GeNi₄O₆ in C2/m by r2SCAN+U -> maximum on-site magnetic moment 1.68 μB, saturation magnetic polarisation Js 0.00 T, energy of the lowest non-ferromagnetic order relative to the ferromagnetic state -60 meV per magnetic atom
Ni₄SnZn₃ in Pmmn by DFT (r2SCAN) -> E_form -0.19 eV per atom
B₂GaVW in Pmmn by DFT (r2SCAN) -> K0 253 GPa
BiHf₈O₃₂Zr₇ in Cmm2 by DFT (r2SCAN) -> E_form -3.56 eV per atom
Ag2TeO2F4 in Pbcn by DFT (r2SCAN) -> cell volume per atom 15.1 Å³/atom
Mo₂NbO₈ in C2/m by r2SCAN+rVV10 -> cell volume per atom 15.2 Å³/atom
cubic CV, without spin polarization by DFT (r2SCAN) -> E_form -0.54 eV per atom; vs experimental value: CV (Fm-3m): formation enthalpy -24.35 kcal/mol (298 K, sample of questionable purity and stoichiometry, combustion calorimetry)
CsSb₈Si₁₂Te₄Zr₁₂ in Fmmm by r2SCAN+rVV10 -> crystallographic density Dx 5.70 g cm⁻³, E_hull (compound itself excluded from the hull) 38 meV per atom, cohesive energy per atom 5.14 eV per atom, D(EF) 0.23 per eV per atom
pseudobrookite-type Ga₂O₅Ti, (043) facet by DFT (r2SCAN) -> surface energy γ 1.01 J/m^2
Bi8Ti16O43 in P1, (011) surface by DFT (r2SCAN) (remark: may be polar) -> surface energy γ 0.97 J/m^2
AlAuPd₂ in P4/nmm by DFT (r2SCAN) -> net magnetization 0.00 μ_B/atom
Ba₇EuO₂₄Ti₆Zr₂ in R3m by HSEsol -> E_form -3.39 eV per atom